Crystal  Case  Theory  Zn-O Wiberg bond order (bond to the leaving group)
the first transition state in the aqueous cleavage of the Zn-O bond of Zn(OH)(H2O)2-OZn(OH)(H2O)2 (a cluster model of an oxide of In, Ga, Zn or Sn, such as IGZO or ITO) by HF with H3O⁺  3 further explicit waters, etchant at 1 mol/L, its parts already together, a path on which the metal first binds the new group; at this point: Zn-F forms  ωB97M-V/SMD//B3LYP-D4  0.18